{"compound": "GaBNP", "space_group": "P3m1", "method": "LAK", "reciprocal of the direction-averaged inverse hole effective mass [m_e]": 0.390}